{"formula": "Sc2Rh4Ni2BC", "sg": "P4/mmm", "case": "1 + 1 superlattice", "xc": "PBEsol", "formation energy [eV per atom]": -0.58}
{"formula": "CuAuS2F2", "sg": "P2/c", "case": "2 + 2 superlattice", "xc": "LDA", "volume [Å³ per atom]": 15.1}
{"formula": "InGaSSe2", "case": "2D sheet, two layers, parallel, Se over Se", "xc": "rev-vdW-DF2", "calculated band gap [eV]": 0.00}
{"formula": "YScN2", "sg": "P4/mmm", "case": "1 + 1 superlattice", "xc": "WC", "bulk modulus [GPa]": 186}